DFT results

Crystal & Space group & Method & Result \\
\hline
Li2(OH)At & Pnma & r2SCAN meta-GGA & electron mass (along b) 0.33 m_e; electron mass (along c) 0.34 m_e; electron mass (along a) 0.37 m_e \\
monoclinic CaAu$_2$P & Cm & r2SCAN meta-GGA & states at the Fermi level per eV per atom of its element (Ca 3d) 0.39; states at the Fermi level per eV per atom of its element (Au 5d) 0.10; states at the Fermi level per eV per atom of its element (P 3p) 0.40 \\
orthorhombic La$_2$AgInSe$_5$ & Pnma & r²SCAN+rVV10 & energy above hull 0.0 meV/atom; cohesive energy 4.63 eV/atom; density 6.55 g/cm³ \\
orthorhombic Mg$_2$SnO$_4$ & Pbam & r²SCAN shifted to the HSE06 gap & onset of direct absorption at 1 per μm 5.05 eV; computed onset above band gap 0.36 eV; onset of direct absorption at 10 per μm 5.68 eV; direct absorption at 589 nm 0.00 per μm; efficiency of an ideal solar cell 0.5 μm thick by direct absorption 0.0 % \\